clean TiN(100), one impact of a neutral 25 eV O atom, incident along the normal, aimed at a point 0.1 Å from the highest Ti atom, on a line that passes 0.10 Å from Ti 0.2 Å below the top and 0.10 Å from N 2.2 Å below the top, slab at 0 K, depths below the host's highest atom, negative above it by r²SCAN molecular dynamics (remark: the pseudopotentials make the closest collision's repulsion too high; one trajectory, not a mean) → projectile depth at 23.7 fs -1.87 Å
Si(100)-(2×1), with one Cl on each dimer atom, one impact of a neutral 50 eV Ar atom, incident at 30° from the normal, on a line that passes 1.64 Å from Cl 1.9 Å above the top and 1.67 Å from Si at the top, slab at 0 K, at the moment of the greatest force on the projectile by r²SCAN molecular dynamics (remark: the slab is thin for this impact; one trajectory, not a mean) → projectile depth below the topmost host atom (negative if above) 2.70 Å
pristine Ru(0001), one impact of a neutral 35 eV Ar atom, incident along the normal, aimed at a point 0.1 Å from the highest Ru atom, on a line that passes 0.10 Å from Ru at the top and 1.48 Å from Ru 2.0 Å below the top, slab at 0 K, depths below the host's highest atom, negative above it by r²SCAN molecular dynamics (remark: one trajectory, not a mean) → projectile depth at 34.6 fs -1.66 Å, projectile depth at 44.6 fs -2.29 Å, projectile depth at 54.3 fs -2.93 Å, projectile depth at 63.9 fs -3.57 Å
Mo(110), with half a layer of O in threefold hollows (2×1), one impact of a neutral 50 eV Ar atom, incident at 75° from the normal, on a line that passes 1.77 Å from O 1.1 Å above the top and 0.94 Å from O 1.1 Å above the top, slab at 0 K, depths below the host's highest atom, negative above it by r²SCAN molecular dynamics (remark: one trajectory, not a mean) → projectile depth at 153.8 fs -4.75 Å